With PET-OMat-S (machine-learned potential), we obtain for a neutral La-on-In antisite in LaInF6 in Fm-3m (32-atom cell, from the pure elements) a formation energy E_f of -5.2 eV. Calculations on a neutral vacant Tl site in cubic AgTlVF6 in #216 (36-atom cell, from the pure elements) with r²SCAN yield a formation energy E_f of 1.5 eV. Calculations on a neutral Se vacancy (3-fold site) in Cs2SrSn2Se4 in C2/m (27-atom cell, from the pure elements) with PET-OMat-S+D3(BJ) (machine-learned potential) yield a formation energy E_f of 2.4 eV. With GGA-PBEsol, we obtain for a neutral vacant Ga site (4-fold site) in tetragonal Ca2Ir4Ga3Al in #115 (30-atom cell, from the pure elements) a formation energy E_f of 2.2 eV. With DFT-LDA, we obtain for a neutral P-on-Al antisite defect (next to 4 P) in trigonal InAl3P2As2 in #156 (32-atom cell, from the pure elements) (remark: doubtful: it includes the strain energy of another functional's geometry) a formation energy E_f of 2.6 eV. With MACE-MPA-0 (machine-learned potential), we obtain for a neutral vacant O site (3-fold site) in monoclinic Al2O3 (aluminum(III) oxide) in #8 (30-atom cell, O-rich) a formation energy E_f of 7.3 eV. With r²SCAN+SOC, we obtain for a neutral Hf-on-Ir antisite (12-fold site) in HfIr6Si4 in P-6m2 (33-atom cell, from the pure elements) (remark: doubtful: it includes the strain energy of another functional's geometry) a formation energy E_f of 1.7 eV. Calculations on a neutral vacant La site in hexagonal LaPt2Ag3 in #191 (36-atom cell, from the pure elements) with TM (remark: doubtful: it includes the strain energy of another functional's geometry) yield a formation energy E_f of 5.5 eV.